Simulation summary

When an O atom (bonded to 1 In and 2 Ga; 3.90 Å from the defect) at interstitial H (charge -1; as a hydroxyl; nearest metals Ga at 2.4 Å, In at 2.5 Å, Zn at 2.6 Å, In at 2.6 Å and Ga at 3.5 Å) in InGaZnO₄ (amorphous, quench rate = 3 K/ps) is calculated with r²SCAN (remark: such values missed their lab check; a learned potential made the glass; metals trap two of the electrons, and in HSE06 such forms are almost never as stable as charge +1; includes a lasting rearrangement of the glass), the quadrupole coupling C_Q of ¹⁷O is 4.36 MHz and the field-gradient asymmetry η is 0.87.

We ran HSE06 on r2SCAN geometries on an O atom (bonded to 3 Ga; 3.02 Å from the defect) at an O vacancy (charge 0; the missing O was bonded to 2 Ga and 2 Zn; nearest metals Zn at 1.6 Å, Ga at 1.6 Å, Zn at 2.2 Å, Ga at 2.3 Å and Ga at 3.2 Å) in gallium zinc oxide (amorphous, 5 Ga per 1 Zn) (remark: such values missed their lab check; a learned potential made the glass) and found that its quadrupole coupling C_Q of ¹⁷O is 6.18 MHz.

We ran r²SCAN on an O atom (bonded to 1 In and 2 Ga at 1.82 to 2.10 Å) in amorphous In-Ga oxide (In:Ga = 1:5) (defect-free, quenched sample 1) (remark: such values missed their lab check; a learned potential made the glass) and found that its quadrupole coupling C_Q of ¹⁷O is 4.83 MHz and its field-gradient asymmetry η is 0.48.

We ran r²SCAN on an O atom (bonded to 2 In and 1 Ga; 3.64 Å from the defect) at an O vacancy holding two H (charge +2; as one H on metal and a hydroxyl; the missing O was bonded to 3 In and 1 Zn; nearest metals In at 2.0 Å, Zn at 2.1 Å, In at 2.3 Å, In at 2.7 Å and Ga at 3.1 Å) in amorphous In-Ga-Zn oxide (In:Ga:Zn = 4:2:3) (remark: such values missed their lab check; a learned potential made the glass) and found that its quadrupole coupling C_Q of ¹⁷O is 4.01 MHz and its field-gradient asymmetry η is 0.47.